Computed values

When neutral Al on the Fe site (Al$_{Fe}$) (13-fold site) in Al$_2$BFe$_6$ (space group P-62m) (supercell size: 27 atoms) is calculated with DFT-r2SCAN, the average nearest-neighbor outward relaxation at the defect site is 0.017 Å and the largest host-atom relaxation distance is 0.094 Å. When a neutral W vacancy (V$_{W}$) in AlCr$_4$W (space group F-43m) (supercell size: 24 atoms) is calculated with DFT-r2SCAN, the average nearest-neighbor outward relaxation at the defect site is 0.001 Å and the largest host-atom relaxation distance is 0.029 Å. We ran DFT-r2SCAN on a neutral Cu vacancy (V$_{Cu}$) in Al$_6$CuPt (space group P4/mmm) (supercell size: 32 atoms) and found that its average nearest-neighbor outward relaxation at the defect site is -0.029 Å and its largest host-atom relaxation distance is 0.105 Å. We ran DFT-r2SCAN on a neutral Ti vacancy (V$_{Ti}$) (4-fold site) in BaO$_6$Ti$_4$ (space group P4/mmm) (supercell size: 33 atoms) and found that its average nearest-neighbor outward relaxation at the defect site is 0.135 Å and its largest host-atom relaxation distance is 0.215 Å. When neutral Al on the Zn site (Al$_{Zn}$) in Al$_2$S$_5$SeZn$_3$ (space group R3) (supercell size: 33 atoms) is calculated with DFT-r2SCAN, the average nearest-neighbor outward relaxation at the defect site is -0.053 Å and the largest host-atom relaxation distance is 0.074 Å. When a neutral Hf vacancy (V$_{Hf}$) (site 2 of 3) in Hf$_5$N$_8$Sc$_3$ (space group R-3m) (supercell size: 32 atoms) is calculated with DFT-r2SCAN, the average nearest-neighbor outward relaxation at the defect site is 0.122 Å and the largest host-atom relaxation distance is 0.126 Å. When a neutral Ir vacancy in Ir2HgO6 (space group P-31m) (27-atom cell) is calculated with DFT-r2SCAN, the average nearest-neighbor outward relaxation at the defect site is 0.255 Å and the largest host-atom relaxation distance is 0.306 Å. We ran DFT-r2SCAN on a neutral Ag vacancy (V$_{Ag}$) (next to 10 Ag and 2 Se) in Ag$_5$Se (space group P-62m) (supercell size: 36 atoms) and found that its average nearest-neighbor outward relaxation at the defect site is -0.038 Å and its largest host-atom relaxation distance is 0.128 Å.